Calculated properties

NiSi [Pmmn, #59], +2.25% shear strain between [001] and [010] / PBEsol / 589 nm reflectivity 52.83 % / RI at 589 nm 3.429 / k at 589 nm 3.076 / RI at 193 nm 1.759 / k at 193 nm 2.744; vs lab value: NiSi (Pnma): refractive index 2.039 (at 400 nm, polycrystalline film)
Fe2Pd5 [C2/c, #15] / MACE-MPA-0 (machine-learned potential) / polycrystalline shear modulus in the Voigt-Reuss-Hill approximation 51.12 GPa / Hill-averaged Young's modulus 138.4 GPa / ν_VRH 0.353 / longitudinal wave speed cL in a polycrystal 4.665 km/s / transverse acoustic velocity vT in polycrystalline form 2.221 km/s / Debye characteristic temperature from elastic data 303.4 K
Bi2CN2O2 [P-3m1, #164] / WC / volume per atom 15.5 Å3/atom
TaRuFeAl [F-43m] / MACE-MPA-0 (machine-learned potential) / longitudinal wave speed cL in a polycrystal 6.317 km/s / transverse acoustic velocity vT in polycrystalline form 3.410 km/s / Debye characteristic temperature from elastic data 470.4 K
Ni2Pt7 [P-31m, #162], spins alternating (0001) planes / PBEsol+SOC / calculated E_gap 0.00 eV
AgAlCuTa [F-43m, #216] / r2SCAN / ΔHf 0.24 eV/atom
BaBrCaP [R-3m, #166] / HSE06 (remark: doubtful) / harmonic average of the effective mass of holes over crystal directions 5.854 m_e
CdCs4Sn2Zn [C2/m, #12] / SG4 / harmonic average of the effective mass of holes over crystal directions 0.591 m_e / polycrystalline shear modulus in the Voigt-Reuss-Hill approximation 4.90 GPa / Hill-averaged Young's modulus 12.93 GPa / ν_VRH 0.318 / longitudinal wave speed cL in a polycrystal 2.011 km/s
ordered Hf0.5Zr0.5Mn2 [F-43m, #216], spins parallel / r2SCAN / D(E) averaged from about 0.2 eV below to about 0.2 eV above EF 0.923 states/eV per atom / degree of spin polarisation around EF 57.34 % / maximum atom-resolved spin moment 1.690 μ_B
orthorhombic CoMnSi, +2% biaxial strain in the (001) plane / AM05+SOC / calculated E_gap 0.00 eV
AgInSe2 [P42/m, #84] / PBEsol (remark: doubtful: it relaxed to a cell whose proportions differ from the given one's by over 8%) / ε(0) 6.9; vs lab value: AgInSe2 (I-42d): static permittivity 11.94 (in the basal plane, 300 K, infrared reflectivity)
Sb3Sc2Y [I4/mmm, #139] / PET-OMAD-S (machine-learned potential) / polycrystalline shear modulus in the Voigt-Reuss-Hill approximation 36.01 GPa / Hill-averaged Young's modulus 91.63 GPa / second-order elastic constant C11 112.1 GPa / second-order elastic constant C12 68.53 GPa / second-order elastic constant C13 19.66 GPa / second-order elastic constant C33 164.2 GPa